First-principles data

Calculations on Rh4CdZn4 [I4mm] with DFT-r2SCAN yield a compression modulus of 154 GPa. Calculations on VMg$_{3}$O$_{4}$ [P2/c, #13] with r²SCAN+U yield a compression modulus of 171 GPa. With r²SCAN+rVV10, we obtain for In4SbAs3 [P-43m] a compression modulus of 56 GPa. With DFT-r2SCAN, we obtain for Ga$_{5}$Mn$_{2}$Nb [P4/mmm, #123] a compression modulus of 119 GPa. With DFT-r2SCAN, we obtain for zinc-blende BeSe [F-43m] a compression modulus of 80 GPa. As measured, it has a bulk modulus of 92.2 GPa. Calculations on SnFe$_{6}$ [R-3m, #166] with DFT-r2SCAN yield a compression modulus of 153 GPa. Calculations on B$_{46}$C$_{13}$ [P1, #1] with DFT-r2SCAN yield a compression modulus of 245 GPa. With DFT-r2SCAN, we obtain for sinoite (Si$_{2}$ON$_{2}$) a compression modulus of 136 GPa. Calculations on CuPd$_{3}$Ni$_{2}$ [P-3m1, #164] with DFT-r2SCAN yield a compression modulus of 178 GPa. With DFT-r2SCAN, we obtain for Be$_{6}$Ti [I4/mmm, #139] a compression modulus of 126 GPa. With DFT-r2SCAN, we obtain for Ti$_{3}$BO [Cmcm, #63] a compression modulus of 206 GPa. Calculations on Co$_{4}$MgBaP$_{4}$ [P4/mmm, #123] with r²SCAN+rVV10 yield a compression modulus of 112 GPa. Calculations on SnInV$_{6}$ [P4/mmm, #123] with DFT-r2SCAN yield a compression modulus of 127 GPa. Calculations on Mo$_{2}$Y$_{5}$O$_{12}$ [C2/m, #12] with r²SCAN+rVV10 yield a compression modulus of 175 GPa. With DFT-r2SCAN, we obtain for Ti$_{5}$AgLi$_{12}$Si$_{6}$O$_{29}$ [Cmm2, #35] a compression modulus of 106 GPa. Calculations on FeMgSc$_{2}$ [I4/mmm, #139] with DFT-r2SCAN yield a compression modulus of 61 GPa. Calculations on Cs2HgS2 [C2/m] with r²SCAN+rVV10 yield a compression modulus of 13 GPa. Calculations on Al$_{3}$FeCu$_{4}$O$_{8}$ [R-3m, #166] with r²SCAN+U yield a compression modulus of 178 GPa. Calculations on Nb$_{2}$InO$_{6}$ [C2/m, #12] with DFT-r2SCAN yield a compression modulus of 86 GPa. With DFT-r2SCAN, we obtain for Co$_{7}$Ge [Cmcm, #63] a compression modulus of 191 GPa. With DFT-r2SCAN, we obtain for Ga$_{3}$FeN$_{4}$ [P3m1, #156] a compression modulus of 191 GPa. With r²SCAN+rVV10, we obtain for NiN$_{2}$O$_{2}$F$_{4}$ [P-1, #2] a compression modulus of 29 GPa. Calculations on BaAlBO$_{3}$F$_{2}$ [P6$_{3}$/m, #176] with DFT-r2SCAN yield a compression modulus of 79 GPa. Calculations on CrGaCuO$_{4}$ [Imma, #74] with r²SCAN+U yield a compression modulus of 203 GPa. With DFT-r2SCAN, we obtain for PbGe$_{2}$O$_{6}$ [Pbcn, #60] a compression modulus of 197 GPa. Calculations on Mg$_{2}$CaP$_{2}$ [P-3m1, #164] with DFT-r2SCAN yield a compression modulus of 61 GPa. Calculations on HfCo$_{2}$Ge [Pnma, #62] with DFT-r2SCAN yield a compression modulus of 159 GPa. Calculations on NiCs$_{2}$O$_{3}$ [Cmcm, #63] with DFT-r2SCAN yield a compression modulus of 31 GPa. Calculations on YTaVFe3 [R3m] with DFT-PBEsol yield a compression modulus of 172 GPa. Calculations on Be$_{5}$ZnN$_{4}$ [R3m, #160] with DFT-r2SCAN yield a compression modulus of 208 GPa. With r²SCAN+U, we obtain for Os$_{2}$Mn$_{2}$O$_{7}$ [I4$_{1}$22, #98] a compression modulus of 162 GPa. With DFT-r2SCAN, we obtain for TcRuO$_{4}$ [P2$_{1}$, #4] a compression modulus of 215 GPa.